First-principles data

Formula & Space group & System & Method & Density of states within about 0.2 eV of the Fermi level [states/eV per atom] & Uniaxial stress, positive in tension [GPa] \\
\hline
TaZr2N3 & I4/mmm & +4.5% uniaxial strain along [100] & PBEsol & 0.379 & 13.67 \\